Calculated properties

S4SnZn2 [I-4] by r2SCANh, of the electrons alone, at long wavelengths => n_max − n_min 0.006, optical index n 2.320
Mg2HgTe3 [Cc] by r2SCAN, of the electrons alone, at long wavelengths => n_max − n_min 0.043, optical index n 2.571
HgTeO3 [P-1] by r2SCANh, of the electrons alone, at long wavelengths => n_max − n_min 0.056, optical index n 2.111
chalcopyrite InLiSe2 by r2SCAN, of the electrons alone, at long wavelengths => n_max − n_min 0.071, optical index n 2.317; vs lab value: InLiSe2 (Pna21): refractive index 2.4758 (single crystal, at 600 nm, greatest principal value, as-grown crystal, n_Z)
K2SbO2(PO4) [Pnma] by r2SCAN, of the electrons alone, at long wavelengths => n_max − n_min 0.122, optical index n 1.611
GaNO2Zn2 [Cmc21] by r2SCANh, of the electrons alone, at long wavelengths => n_max − n_min 0.037, optical index n 2.087
O4Sn2Ti [P42/mbc] by r2SCAN0, of the electrons alone, at long wavelengths => n_max − n_min 0.088, optical index n 2.363
ordered Mg0.5Cd0.5Se [Pna21] by HSEsol, of the electrons alone, at long wavelengths => n_max − n_min 0.021, optical index n 2.252
Ca3Mo2O9 [C2/c] by HSE06, of the electrons alone, at long wavelengths => n_max − n_min 0.132, optical index n 2.045
Al2Ca3O6 [I4/mmm] by r2SCANh, of the electrons alone, at long wavelengths => n_max − n_min 0.026, optical index n 1.804; vs lab value: Al2Ca3O6 (phase not stated): refractive index 1.71 (at 589 nm, cubic)
GeO5Sr3 [I4cm] by r2SCAN, of the electrons alone, at long wavelengths => n_max − n_min 0.017, optical index n 1.848
LaPaTe4 [R-3m] by r2SCANh, of the electrons alone, at long wavelengths => n_max − n_min 0.139, optical index n 3.417
As2Lu4O9 [P1] by r2SCANh, of the electrons alone, at long wavelengths => n_max − n_min 0.080, optical index n 1.853
AlAs by HSEsol, of the electrons alone, at long wavelengths => n_max − n_min 0.000, optical index n 2.863; vs lab value: refractive index 3 (zincblende, at 900 nm, approximate)
CaFe2O4-type CaGa2O4 by r2SCAN, of the electrons alone, at long wavelengths => n_max − n_min 0.035, optical index n 1.989; vs lab value: CaGa2O4 (phase not stated): refractive index 1.778 (at 589 nm, greatest principal value)
AlO3V [R-3] by HSE06, on the structure from r2SCAN+U, of the electrons alone, at long wavelengths => n_max − n_min 0.130, optical index n 2.053
NaV2O4 [C2/c] by HSE06, on the structure from r2SCAN+U, of the electrons alone, at long wavelengths => n_max − n_min 2.299, optical index n 3.168
GeO5SnSr [C2/c] by r2SCAN, of the electrons alone, at long wavelengths => n_max − n_min 0.053, optical index n 1.862
GeMgNa2O4 [Pc] by r2SCAN, of the electrons alone, at long wavelengths => n_max − n_min 0.013, optical index n 1.610
GdTiTaO6 [P312] by HSE06, on the structure from r2SCAN+U, of the electrons alone, at long wavelengths => n_max − n_min 0.221, optical index n 2.081
Sc3Al5O12 [R-3] by r2SCAN, of the electrons alone, at long wavelengths => n_max − n_min 0.036, optical index n 1.913
ilmenite CdO3Ti [R-3] by HSE06, of the electrons alone, at long wavelengths => n_max − n_min 0.140, optical index n 2.174
double perovskite Ba2MnMoO6 by HSE06, on the structure from r2SCAN+U, of the electrons alone, at long wavelengths => n_max − n_min 0.000, optical index n 2.171
tetragonal SrSnO3 [I4/mcm] by r2SCANh, of the electrons alone, at long wavelengths => n_max − n_min 0.017, optical index n 1.941
Mg2Si2As3P [C2] by HSEsol, of the electrons alone, at long wavelengths => n_max − n_min 0.052, optical index n 2.882
ordered Sr0.5Ca0.5O2 [C2] by r2SCANh, of the electrons alone, at long wavelengths => n_max − n_min 0.150, optical index n 1.729
Ba2O8Sn3 [C2/m] by PBE0, of the electrons alone, at long wavelengths => n_max − n_min 0.079, optical index n 1.834
TaO(PO4) [Pnma] by HSE06, of the electrons alone, at long wavelengths => n_max − n_min 0.069, optical index n 1.782
B4K2O7 [P-1] by PBE0, of the electrons alone, at long wavelengths => n_max − n_min 0.031, optical index n 1.520
Ba2ClCuO2 [R-3m] by HSE06, of the electrons alone, at long wavelengths => n_max − n_min 0.074, optical index n 1.797
Ga2O7Si2 [C2/c] by r2SCAN, of the electrons alone, at long wavelengths => n_max − n_min 0.052, optical index n 1.730
MgBe2N2 [P-3m1] by r2SCANh, of the electrons alone, at long wavelengths => n_max − n_min 0.056, optical index n 2.068